Computed values

the gas-phase dissociation TiCl3(NHMe) → TiCl3 + NHMe was studied in r2SCAN-D4//ωB97X-D3(BJ) (remark: not checked against measurements), where its bond dissociation energy at 0 K equals 3.34 eV.

the gas-phase reaction PH2Ph → PH + C6H6 was studied in transition-state theory on PBE0-D3(BJ) (remark: not checked against measurements; a structure keeps a stray imaginary mode; the products need a change of spin), where its log10 of the high-pressure rate constant in s⁻¹ (200 °C) equals -12.6, its log10 of the high-pressure rate constant in s⁻¹ (300 °C) equals -8.0 and its log10 of the high-pressure rate constant in s⁻¹ (400 °C) equals -4.8.

Within PBEsol + Landauer transport, the asymmetric 46.8° grain boundary (1 -12 8)/(14 -3 2) (Σ19) in bcc Mo (remark: the same calculation in r2SCAN missed its lab check) is found to have a specific resistance of 0.909 fΩ m², a mean electron reflection probability (incident from the (1 -12 8) grain) of 52.5 %, a mean electron reflection probability (incident from the (14 -3 2) grain) of 54.1 % and a Landauer conductance per area of 0.5863 ×10¹⁵ S/m².

The ligand transfer F* + AlCl(CH3)2 → CH3* + AlFCl(CH3), which hands CH3 to a top Hf atom (originally bonded to 5 F and 3 O; already with 2 CH3 in place of as many F) on F-terminated m-HfO2(-111) (18.3 F nm⁻²) (surface area of 1.31 nm² per cell) was studied in r2SCAN+rVV10 (remark: not checked against measurements; the starting surface has a lower form; the surface is metastable, as it has a lower form), where its adsorption energy before reaction (negative if bound) equals -1.42 eV.

Within transition-state theory on optB88-vdW//r2SCAN+rVV10, the reaction O-H* + Ru(dmbd)(CO)3 → O-Ru(CO)3(dmbd·H)* (Ru(dmbd)(CO)3 = tricarbonyl(2,3-dimethylbutadiene)ruthenium) on OH-terminated amorphous Ta2O5 (4.7 OH nm⁻²) (supercell area 1.27 nm², p_gas = 10 Pa) (remark: r2SCAN+rVV10 missed its lab check on sticking probabilities; a lower path may exist; one patch of a glass that a learned potential made; the product can fall back, so it assumes a further step that takes 1 s; the slab has a lower form) is found to have a log10 of the net rate per site in s⁻¹, ignoring competing reactions (150 °C) of -1.4, a log10 of the net rate per site in s⁻¹, ignoring competing reactions (250 °C) of -3.7, a log10 of the net rate per site in s⁻¹, ignoring competing reactions (350 °C) of -5.5 and a log10 of the net rate per site in s⁻¹, ignoring competing reactions (450 °C) of -6.9.

Within harmonic transition-state theory on rev-vdW-DF2, CH3CHCHC(CH3)O* → CH3CCHC(CH3)O* + H* on Al/Ir-terminated IrAl(110) (remark: this method missed its lab check on barriers) is found to have a log10 of the forward rate constant in s⁻¹ (200 °C) of 6.1, a log10 of the forward rate constant in s⁻¹ (300 °C) of 7.4, a log10 of the forward rate constant in s⁻¹ (400 °C) of 8.3, a log10 of the backward rate constant in s⁻¹ (300 °C, per site at unit coverages) of 4.0 and a log10 of the reaction probability per collision from the gas (300 °C) of 0.0.

Within DFT-r2SCAN, As substituting for Si at the Σ9 (221)[1-10] symmetric tilt grain boundary in fluorite CoSi2 (one impurity atom per 1.27 nm²) (remark: not checked against measurements) is found to have a segregation energy from a substitutional site in bulk CoSi2 (negative if bound) (most stable site) of -0.29 eV.

Within CCSD(T)//ωB97X-D3(BJ), the gas-phase ion-pair formation e⁻ + P(O)H2 → PH2⁺ + O⁻ + e⁻ (remark: not checked against measurements) is found to have a thermochemical threshold energy at 0 K of 12.96 eV.

Ru_6 cluster on α-cristobalite SiO2(101) with 4.9 single silanols per nm² (lowest-energy structure found, unreacted with the surface) was studied in HSE06+D3(BJ)//r2SCAN+rVV10 (remark: the same calculation in r2SCAN+rVV10 missed its lab check; may include a change of the surface itself; rests on an intact structure that is metastable against reacting with the surface; the program warned about an electronic state), where its binding energy per atom against isolated adatoms (positive if bound) equals 2.44 eV, its binding energy per atom against free atoms (positive if bound) equals 2.94 eV and its energy to split into adsorbed clusters of 4 and 2 atoms equals 4.47 eV.

Within RPBE, HBr adsorbed on the bare (110) facet of Ta (coverage 0.81 per nm², reacted: split into Br (on Ta) and H (on Ta), 1 Br-H bond opened) (remark: the same calculation in r2SCAN+rVV10 missed its lab check; other products may be lower) is found to have a reactive adsorption energy from the gas (negative if exothermic) of -3.13 eV.

near-interface oxygen vacancy in a-SiO2/a-InGaZnO4 (1.6 Å from interface 1 in a-SiO2, coordinated by 2 Si and 1 Zn) was studied in DFT-HSE06 (remark: one site in one model; this method missed its lab check), where its isotropic Si-29 hyperfine coupling of the atom with the most spin (charge state +1) equals -305.3 MHz.

Si-site Sc substitution at the I3 (T2) fault lying in the (0001) plane of hexagonal Si (elemental silicon) (P63/mmc) (q = -1, with respect to the same defect in the bulk) was studied in PBEsol on rescaled r2SCAN geometries (VASP) (remark: not checked against measurements; a lower structure may be missing), where its site energy (1.2 Å from the fault's middle, in hexagonal stacking) equals 0.120 eV and its site energy (2.0 Å from the fault's middle, in cubic stacking) equals -0.202 eV.

the gas-phase reaction CH3CH(OH)CH2NCH2 → CH3CHCHNCH2 + H2O was studied in PBE0-D3(BJ) (remark: not checked against measurements), where its reaction enthalpy at 298 K equals 44.0 kJ/mol and its reaction entropy at 298 K and 1 bar equals 155 J/(mol K).

Within r2SCAN molecular dynamics, the recoil ejection of O from the surface of initially bare W(110), then modified (added O: 4.7 per nm²) (kick along the outward normal to the O atom, which has 3 O-W bonds to the surface and lies 0.01 Å below the highest atom, 0.85 nm² cell at 0 K) (remark: this method missed its lab check on differences between elements' cohesive energies) is found to have a threshold recoil energy of 7.57 eV and a ratio of the threshold recoil energy to the frozen-atom removal energy of 1.02.

the Al-terminated θ-CuAl2(110) / 4 atomic planes of hcp Ru(0001) / Al-terminated θ-CuAl2(110) junction (listed bottom to top, 1:3:1 surface-cell match, strain ≤ 3.1%, close-packed rows parallel) was studied in r2SCAN + Landauer transport (remark: this method missed its lab check on sharp joins of pure metals; an idealized interface; may not be converged), where its specific resistance equals 2.23 fΩ m², its mean electron reflection probability equals 66.6 % and its Landauer conductance per area equals 0.2990 ×10¹⁵ S/m².

Within B3LYP-D4/C-PCM, the aqueous cleavage of the Zn-O bond of Zn(OH)(H2O)2-OGa(OH)2(H2O) (a cluster model of an oxide of In, Ga, Zn or Sn, such as IGZO or ITO) by H2O2 (keeping its O-O bond) (3 added explicit waters, c(etchant) = 1 mol/L, via initial addition of the new group to the metal) (remark: this method missed its lab check; the metal has fewer neighbors than in many solids, so may react far more easily than its film; the metal may hold too few waters; ωB97M-V's barriers on metals are below measured ones; forms with a further bridge, which can be much lower, were left out) is found to have a Gibbs energy rise at 25 °C (between the two points that set ωB97M-V's barrier) of 13.7 kJ/mol.

Within PBEsol (partly with r2SCAN force constants) + T-matrix and Boltzmann transport, a vacancy on the Ga sublattice of GaN (gallium mononitride) (charge state -3, free-carrier scattering neglected, directionally averaged) (remark: the same calculation in r2SCAN missed its lab check on dopants that give free carriers; the defect's scattering is probably a little low; a lower structure may have been missed; this charge state may not be the stable one) is found to have a lattice thermal conductivity at 300 K (1e17 defects/cm³) of 224 W/(m K), a lattice thermal conductivity at 300 K (1e18 defects/cm³) of 218 W/(m K), a lattice thermal conductivity at 300 K (1e19 defects/cm³) of 177 W/(m K), a lattice thermal conductivity at 300 K (1e20 defects/cm³) of 84.2 W/(m K) and a lattice thermal conductivity at 300 K (1e21 defects/cm³) of 26.6 W/(m K).

the Mo(CO)2 adsorbate on the mixed molybdenum/nitrogen termination of beta-Mo2N(001) was studied in rev-vdW-DF2 (remark: the surface itself rearranges), where its longest C-O bond length within the adsorbate equals 1.40 Å.

the Kr–I pair (neutral atoms, isolated) (pair energy minus the sum of the isolated-atom energies, lowest state found) was studied in scalar-relativistic ωB97M-V (remark: not checked against measurements), where its interaction energy (0.7 Å apart) equals 966.8 eV, its interaction energy (0.8 Å apart) equals 590.5 eV, its interaction energy (0.9 Å apart) equals 373.5 eV, its interaction energy (1 Å apart) equals 247.0 eV, its interaction energy (1.1 Å apart) equals 169.0 eV and its interaction energy (1.2 Å apart) equals 117.9 eV.

A germanium-on-phosphorus substitution in InP (indium monophosphide) (defects of charge -1, ignoring scattering from mobile carriers) was studied in PBEsol (partly with r2SCAN force constants) + T-matrix and Boltzmann transport (remark: the same calculation in r2SCAN missed its lab check on dopants that give free carriers; the defect's scattering is probably a little low), where its threshold defect concentration (lowering the lattice thermal conductivity at 300 K by 10%) equals 7.4e+18 cm⁻³ and its threshold defect concentration (lowering the lattice thermal conductivity at 300 K by 50%) equals 1.6e+20 cm⁻³.

An ordered monolayer of the phosphonic acid C10H6F17O3P (R-PO(OH)2 → RPO3* + H2, R = 1H,1H,2H,2H-perfluorodecyl) on bare Ru(0001) surface (2.27 × 10¹⁴ molecules/cm², 1 per cell) was studied in optB88-vdW on rev-vdW-DF2 geometries (remark: this kind of calculation missed its lab check; such changes were mostly too negative; noisy by about 0.05 eV), where its change in work function on coating equals 0.29 eV.

Within TASK on r2SCAN geometries, R3m-phase InGaZnO4 doped on the In site at Hf/(Hf + In) = 11.1 at.% (1.4×10²¹ Hf atoms/cm³) (periodically doped crystal, Ga and Zn segregated by layer, neutral dopants in a Cs configuration, cell held at the pristine r2SCAN size and shape, no spin-orbit interaction) (remark: not checked against measurements; another form is close in energy, and other methods may prefer it) is found to have a mean energy of the Hf d level in the conduction band (above the valence band edge) of 5.86 eV, a bottom of the Hf d level in the conduction band (above the valence band edge) of 5.36 eV, a top of the Hf d level in the conduction band (above the valence band edge) of 6.61 eV, a filling of the Hf d level in the conduction band of 0.0 % and a share on Hf of the Hf d level in the conduction band of 45 %.

Within PBEsol ΔSCF on r2SCAN+rVV10 geometries, an N atom (in C4H14HfN3; bonded to 2 H and Hf; accepting an H bond from N) of the adsorbed product of the step N-Hf(NMe2)3* + NH3 → N-Hf(NH2)(NMe2)2* + HNMe2 (earlier: Hf(NMe2)4 binds at N-H and loses NMe2 as HNMe2) on β-Si3N4(0001) with 6.0 NH2 and 6.0 NH per nm² (coverage 0.67 per nm²) (remark: not checked against measurements; the product may have lower forms) is found to have a core-level N 1s binding-energy shift (relative to N bonded to 3 H in gaseous NH3) of -4.28 eV.

The reaction Si-OH + NH3 → Si-NH2 + H2O of one molecule with one Si-OH bond in amorphous SiO2 with one OH group to six Si (modelled as Si36O75H6) (at one 1.61 Å bond picked for a low transition state, with the attacked Si bonded to 4 O, and the leaving O to 1 H and 1 Si at an angle of 125° to the bond) was studied in r2SCAN on r2SCAN+rVV10 geometries (remark: not checked against measurements; the glass is a bond-switching model; other bonds change too), where its energy of the molecule beside the bond before it reacts (relative to the free gas and the empty glass) equals -0.08 eV.

Ir(CH2CHCH2)(CO)2/Ir(211) was studied in rev-vdW-DF2 (remark: this method missed its lab check), where its formation energy (against Ir(s), CH4(g), H2O(g) and H2(g)) equals 2.99 eV.

Within HISS, an N dangling bond (backed by three Ga) with added H near the interface of SiO2 on GaN(1-100) (at a depth of 1.0 Å in the GaN from interface 1) (remark: one site in one model; a lower structure may be missing; not checked against measurements) is found to have a passivation reaction energy (negative if exothermic) exchanging atoms with H2 molecules (Fermi level at mid-gap of GaN) of -2.59 eV.

Within HSE06 at r2SCAN's lattice, a carbon interstitial in 4H-carborundum (4H host, defect with charge 0 and Cs point-group symmetry) (remark: the ground state's spin is unsure) is found to have a bond length C-C (at the defect) of 1.359 Å.

Within DFT-HSE06, a tungsten-on-indium substitution in InN (indium mononitride) is found to have a distance from the W atom to its nearest neighbour, N (charge +3) of 1.87 Å and a displacement of the W atom from the lattice site (charge +3) of 0.01 Å.

A germanium-on-sulfur substitution in zinc-blende cadmium monosulfide (F-43m) was studied in DD-RSH-CAM, where its distance from the Ge atom to its nearest neighbour, S (charge +4) equals 2.35 Å, its displacement of the Ge atom from the lattice site (charge +4) equals 2.21 Å, its distance from the Ge atom to its nearest neighbour, S (charge +2) equals 2.38 Å, its displacement of the Ge atom from the lattice site (charge +2) equals 1.70 Å, its distance from the Ge atom to its nearest neighbour, Cd (charge 0) equals 2.59 Å and its displacement of the Ge atom from the lattice site (charge 0) equals 0.08 Å.

NiCl2* → NiCl* + Cl* on the Si-terminated NiSi2(111) surface was studied in r2SCAN+rVV10//rev-vdW-DF2 (remark: this method puts whole depositions too far uphill), where its reaction energy (each species adsorbed separately) equals -1.12 eV.

the gas-phase dissociative ionization e⁻ + Cu(PMe3) → Cu + PMe3⁺ + 2 e⁻ was studied in CCSD(T)//ωB97X-D3(BJ) (remark: not checked against measurements), where its thermochemical threshold energy at 0 K equals 8.79 eV.

Ti on In's site with added H near the interface of amorphous HfO2 on amorphous In2O3 (3.0 Å into the amorphous In2O3 from interface 1) was studied in TASK (remark: one site in one model; the glass itself may hold the carrier; the same calculation in HSE06 missed its lab check), where its transition level above valence band of amorphous In2O3 (+4/+2) equals 0.44 eV.